DFT results

compound & symmetry & system & functional & remark & result \\
\hline
Os & P63/mmc & free-standing 1.78 nm thick (11-20) film, 13 atomic layers, 300 K, current along [0001], by projection on atomic spheres & r2SCAN & the relaxation wasn't fully converged; magnetic here, unlike the bulk, perhaps spuriously; functionals differ widely on its moments & layer-resolved ballistic conductance fraction (layer 7 from the top) 6.7 % \\
4H-SiC(0001) surface with one OH bonded to each topmost Si atom & - & C atom (in C8H26N4Zr; bonded to 3 H and N; one of 8 alike) of reacted Zr(NMe2)4 (turned into C8H26N4Zr (with H2 from the slab, on O)), adsorbate coverage of 1.02 per nm² & PBEsol ΔSCF on r²SCAN+rVV10 geometries & not checked against measurements; an idealized termination; other products may be lower & C 1s core-electron binding energy shift (ΔCEBE) from C attached to 3 H and one N in gaseous Zr(N(CH3)2)4 -0.66 eV \\
amorphous indium gallium zinc oxide with an atomic ratio of In:Ga:Zn = 4:1:1 & - & In atom (bonded to 5 O; 3.31 Å from the defect) at an O vacancy holding one H (charge -1; as H on metal; the missing O was bonded to 3 In and 1 Zn; nearest metals Ga at 1.7 Å, In at 1.7 Å, In at 2.5 Å, In at 2.9 Å and Zn at 3.2 Å) & LAK on r²SCAN geometries & such values missed their lab check, which had only other elements; a learned potential made the glass; metals trap two of the electrons, and in HSE06 such forms are almost never as stable as charge +1; the sign means little, as η is near 1 & nuclear quadrupole interaction constant C_Q(¹¹⁵In) -67 MHz \\
the reaction Ta(NH2)Cl3* → Ta(HCl)(NH)Cl2* on N-terminated ε-TaN(10-11) & - & - & optB88-vdW//rev-vdW-DF2 & the same calculation in rev-vdW-DF2 missed its lab check & activation energy from the adsorbed reactant 1.84 eV \\
heavily doped InGaZnO4 (R3m) in which 3.1×10²¹ tantalum atoms per cm³ replace 25% of the zinc atoms & - & crystal with separate Ga and Zn layers, neutral dopants in a periodic supercell, undoped r2SCAN lattice parameters, Cs site symmetry, without SOC & LAK on r²SCAN geometries & not checked against measurements; another form is close in energy, and other methods may prefer it; one dopant per cell can't show mixed charge states & ratio of free-electron concentration to dopant concentration 2 \\
fluorinated monoclinic HfO2(-111), with 18.3 F per nm² & - & one impact of a neutral 15 eV Ar atom, incident along the normal, aimed at a point 0.1 Å from the highest Hf atom, on a line that passes 0.54 Å from F 1.8 Å above the top and 0.10 Å from Hf at the top, slab at 0 K & PBEsol on r²SCAN geometries & not checked against measurements; one trajectory, not a mean & lasting change in total energy on going from the undisturbed target and free incident particle to the relaxed target plus any departed particles at rest 1.23 eV \\
beta-Ga2O3 & - & vacancy-N pair (VO–NO), charge +1, on the Ga site with 4 O at 1.84 to 1.87 Å, the O site with 4 Ga at 1.87 to 2.08 Å and the O site with 4 Ga at 1.87 to 2.08 Å, atom: Ga with 4 O at 1.87 to 2.17 Å and 1 N at 1.94 Å, 1.9 Å from the defect & PBEsol ΔSCF on r²SCAN geometries & such values missed their lab check, which had only other elements & Ga 2p binding energy shift with respect to the corresponding site in the pristine bulk 0.23 eV; ΔEB(Ga 2p) relative to the perfect-crystal Ga site average 0.16 eV \\
reaction 1/2 Mo(s) + HI(g) → 1/2 MoI2(s) + 1/2 H2(g) & - & - & RPBE//rev-vdW-DF2 & not checked against measurements & electronic energy change of the reaction, ΔE -0.55 eV; ΔrG at 200 °C, pi = 1 bar for every gas -0.06 eV; ΔrG at 300 °C, pi = 1 bar for every gas 0.03 eV; ΔrG at 400 °C, pi = 1 bar for every gas 0.12 eV \\
otherwise clean AlAs(110) & - & reaction Ga(CH3)2* → GaCH3* + CH3(g) (desorption of a radical) at a surface As atom, 1.36 nm² cell & rev-vdW-DF2//r²SCAN+rVV10 & not checked against measurements; includes a rearrangement of the surface & ΔE_des 2.68 eV \\
Ti(N(CH3)2)2Cl2 adsorbed on Al-terminated γ-TiAl(110) & - & - & detailed balance with unit sticking on optB88-vdW//rev-vdW-DF2 & the same calculation in rev-vdW-DF2 missed its lab check on binding energies & log₁₀ of the desorption rate coefficient in s⁻¹ at 200 °C -2.9; log₁₀ of the desorption rate coefficient in s⁻¹ at 300 °C 1.4; log₁₀ of the desorption rate coefficient in s⁻¹ at 400 °C 4.4 \\
Cl on the W site at the (114)[1-10] symmetric tilt grain boundary in C11b WSi2 & - & 1 solute atom per 0.82 nm² & PBEsol & not checked against measurements & Rice-Wang change in work of separation per solute atom, solute at its most stable site on either fracture surface (negative if embrittling) -4.69 eV \\
amorphous SiO2 containing 1.4 free OH per nm² & - & reaction Si* + TiF4(g) → [1 Ti in Si's place]* + SiF4(g) at a top Si atom (originally bonded to 4 O), 1.45 nm² slab cell & HSE06-D3(BJ)//r²SCAN+rVV10 & not checked against measurements; one patch of a glass that a learned potential made; the site is in a strained three-membered ring; the surface is metastable, as it has a lower form & conversion reaction energy -0.46 eV \\
Al2O3 (amorphous) & - & one Kr atom, transition state at a single cell's bottleneck: centre to nearest atom of the empty glass 1.26 Å, ring composition 5 Al and 5 O, shortest guest–glass separation Kr···O 2.41 Å & r²SCAN+rVV10 & a learned potential made the glass; bonds of the glass change & Kr Bader charge -0.07 e; largest shift in position of a host atom 1.50 Å; glass strain energy 3.06 eV; strain energy not recovered on removing the gas 0.64 eV \\
hydroxylated anatase TiO2(001) at a terminal OH coverage of 4.7 nm⁻² & - & O atom (in C9H21O3Ti; bonded to C and Ti; accepting an H bond from O; one of 3 alike) of the adsorbed product of the step O-H* + Ti(OiPr)4 → O-Ti(OiPr)3* + iPrOH, adsorbate coverage of 0.78 per nm² & PBEsol ΔSCF on r²SCAN+rVV10 geometries & not checked against measurements; the real surface's full reconstruction is left out; the product may have lower forms & core-level O 1s binding-energy shift (relative to O bonded to C and Ti in gaseous Ti(OiPr)4) -0.31 eV \\
H3PO4-facilitated water attack on cluster-modeled SiCN (Si(NH2)3-NHSi(CH3)3) with Si-N bond rupture in an aqueous medium & - & 3 additional explicit water molecules, 1 M etchant, associative mechanism & r²SCAN-D4/SMD//B3LYP-D4 & this method missed its lab check & ΔG(separated reactants → reactant complex) at 25 °C -26.0 kJ/mol; ΔG of TS1 for Si-O bond formation at 25 °C with respect to the separate reactants -4.5 kJ/mol; ΔG for forming the first intermediate, an adduct, from the separate reactants at 25 °C -22.2 kJ/mol; ΔG(TS2, 2 H transfers) vs. separated reactants at 25 °C -17.8 kJ/mol; relative Gibbs energy of the adduct INT2 (25 °C, separated reactants as zero) -75.9 kJ/mol; Gibbs free energy of the third intermediate (adduct) relative to the separated reactants at 25 °C -69.8 kJ/mol \\
aqueous-phase Si–N bond cleavage by H2O in the silicon nitride model cluster Si(NH2)(OH)2-NH2 & - & associative pathway in pure water, 3 extra explicit H2O & r²SCAN-D4/SMD//B3LYP-D4 & this method missed its lab check & Gibbs free energy of the fourth transition state (Si-N bond cleavage) relative to the separated reactants at 25 °C -7.0 kJ/mol; relative free energy of the product complex (PC) at 25 °C, with the sum of the isolated reactants set to zero -50.4 kJ/mol \\
reaction Ru(tmm)(CO)3* + O* → Ru(CO)3* + CH2C(CH2)CH2O* on Ru(0001) & - & tmm: trimethylenemethane & r²SCAN+rVV10//rev-vdW-DF2 & the same calculation in rev-vdW-DF2 missed its lab check; DFT didn't follow the whole path & activation energy Ea (reference: reactants adsorbed separately) 1.98 eV \\
amorphous In2O3 & - & In atom (bonded to 6 O at 2.08 to 2.46 Å), defect-free, quenched sample 2 & r2SCAN & such values missed their lab check, which had only other elements; a learned potential made the glass & nuclear quadrupole interaction constant C_Q(¹¹⁵In) 173 MHz; EFG asymmetry parameter η 0.74 \\
third TS of the aqueous Al(OH)2(H2O)-SbH2 + HBr reaction (Al-Sb bond-breaking pathway, cluster model of AlSb) & - & 3 further explicit waters, etchant at 1 mol/L, its parts already together, a path on which the metal first binds the new group; at this point: H transfer & ωB97M-V/SMD//B3LYP-D4 & - & IAO atomic charge at the Al centre 1.38 e; leaving-antimony IAO charge -0.22 e \\
MoSi2 & I4/mmm & free-standing 0.68 nm thick (110) film, 3 atomic layers, with 5.6 H atoms/nm² adsorbed in an ordered layer on the top face & PBEsol on rescaled r²SCAN geometries & this method missed its lab check on elements' work functions & electron work function W, mean of the top and bottom sides 4.75 eV \\
a-InGaZnO4 & - & O atom (neighbours Zn at 1.96 Å (which has 5 O), Zn at 2.01 Å (4 O), In at 2.11 Å (5 O), Ga at 2.18 Å (5 O); 3.49 Å from the defect) at an O vacancy holding one H (charge 0; as H on metal; the missing O was bonded to 2 In, 1 Ga and 1 Zn; nearest metals Ga at 2.1 Å, In at 2.2 Å, Zn at 2.3 Å, In at 2.3 Å and Zn at 3.3 Å) & r2SCAN & not checked against measurements; a learned potential made the glass; the structure isn't a minimum in HSE06; it may ionize in a larger cell; this form is never the stable one in HSE06 & ¹⁷O isotropic hfcc -80.0 MHz; smallest-magnitude principal value of the ¹⁷O hyperfine tensor -67.0 MHz; ¹⁷O hyperfine coupling Ayy (intermediate-magnitude principal value) -68.0 MHz; oxygen-17 principal hyperfine parameter A of largest magnitude -104 MHz \\
trigonal Pt2Al3 & #164 & exactly stoichiometric & RPBE + transition-state theory with r²SCAN vibrations & the same calculation in r2SCAN missed its lab check on diffusion in compounds; a lower path may exist & diffusion activation energy Q of Pt in the c direction at 300 °C (net atomic transport, not tracer) 4.16 eV; log₁₀(Dc / cm² s⁻¹) for net Pt transport at 100 °C (non-tracer) -55.7; log₁₀(Dc / cm² s⁻¹) for net Pt transport at 300 °C (non-tracer) -36.1; log₁₀(Dc / cm² s⁻¹) for net Pt transport at 400 °C (non-tracer) -30.6 \\
TiO2 in the rutile structure with Al on 2 of the Ti sites and 1 O site left vacant in 8 formula units & - & Cm configuration, lowest in energy of those found, (110) film with in-plane lattice 50% of the way from unstrained to RuO2-matched, axes in the ideal rutile setting, b ≥ a & LDA & not checked against measurements & a-axis length 4.467 Å; lattice parameter b 4.467 Å; unit cell parameter c 3.003 Å; cell volume divided by the number of formula units 29.94 Å^3; maximum deviation of the cell angles from 90° 1.7 degrees \\
the gas-phase dissociation SnF2(NH2)2 → SnF(NH2)2 + F & - & - & ωB97M-V//ωB97X-D3(BJ) & not checked against measurements & dissociation energy at 0 K 4.88 eV \\
monoclinic HfO2(010) between W(110) electrodes with 5.6 more O per nm² & - & W atom (bonded to 1 O at 2.12 Å and 8 W at 2.57 to 3.19 Å; in the electrode's outer plane) in a stack & LAK ΔSCF on r²SCAN geometries & atoms' shifts narrowly missed their lab check; one small model of the interface & EB(W 4f7/2) relative to EF, calibrated to one measured peak 30.91 eV; ΔEB(W 4f) relative to the mean line inside the electrode -0.25 eV \\
clean (111) surface of copper & - & pentakis(dimethylamido)tantalum adsorbed on a full inhibitor layer of butanethiol (bound by BuSH → C4H9S* + ½ H2; 6.1 per nm²), less one molecule per cell,, in-plane cell area 1.48 nm² & optB88-vdW//r²SCAN+rVV10 & not checked against measurements & molecular adsorption energy (negative if bound) -0.81 eV \\
single Ru adatom at a B step (with a triangular microfacet) of fcc Co(111) & - & - & r²SCAN+rVV10 & this method missed its lab check on barriers & Ed on the upper terrace (hop mechanism) 0.058 eV; energy barrier for hops parallel to the step, at its lower edge 0.411 eV; step-edge crossing barrier for a downward hop, referenced to the adatom at the upper edge 1.107 eV; excess energy of the hop-down transition state over the terrace-hop transition state 1.154 eV; step-descent barrier by exchange, from the upper step edge 0.155 eV; Schwoebel barrier for exchange at the step edge (descent saddle less terrace saddle) 0.202 eV \\
hydroxylated (-111) surface of monoclinic ZrO2, with 4.5 bridging OH groups per nm² & - & MoCl5 adsorbed on a full inhibitor layer of bis(dimethylamino)dimethylsilane (bound by SiMe2(NMe2)2 + H* → SiC4H12N* + C2H7N; 2.3 per nm²), cell footprint 1.33 nm², gas pressure set to 10 Pa & transition-state theory on HSE06-D3(BJ)//r²SCAN+rVV10 & not checked against measurements; the reference layer relaxed to a lower form; with estimated vibrations & base-10 logarithm of the equilibrium fractional coverage of the intact adsorbate at 400 °C, without reactions -9.6 \\
the gas-phase reaction Ru(CH2CHCH2)2(cod) → RuH(CH2CHCH2)(cod) + CH2CCH2 & - & cod: 1,5-cyclooctadiene & optB88-vdW//ωB97M-V & the same calculation in ωB97M-V missed its lab check on main-group barriers; the saddle lies below the separated products; a bond opens before this saddle, over an unknown barrier & one-step enthalpy of activation, 298 K 128.5 kJ/mol \\
Cl-transfer step from adsorbed MoCl3 to the Mo(321) surface, MoCl3* → MoCl2* + Cl* & - & - & harmonic transition-state theory on optB88-vdW//rev-vdW-DF2 & the same calculation in rev-vdW-DF2 missed its lab check on barriers; no saddle, as the path falls straight to the products; a reactant or product has no intact minimum; further bonds break past the saddle & log10 of the reverse rate coefficient in s⁻¹ per surface site at 300 °C, for unit coverages of the reacting species 4.5 \\
MoS2 nanosheet one layer thick, carrying 11.5 O adatoms per square nanometre & - & reaction H2O(g) → O(surface) + H2(g), 1.40 nm² slab cell & HSE06//r²SCAN+rVV10 & not checked against measurements; a rebuilt layer, which a real surface needn't reach & ΔEr averaged over coverage from 0 to this value 1.64 eV \\
amorphous ternary oxide containing indium and zinc in a mole ratio of 1 to 5 & - & O atom (bonded to 4 Zn; 3.79 Å from the defect) at interstitial H (charge +1; as a hydroxyl; nearest metals Zn at 2.5 Å, Zn at 2.5 Å, Zn at 2.5 Å, Zn at 2.6 Å and Zn at 2.7 Å) & HSE06 on r²SCAN geometries & such values missed their lab check; a learned potential made the glass & ¹⁷O quadrupolar coupling constant C_Q 2.28 MHz \\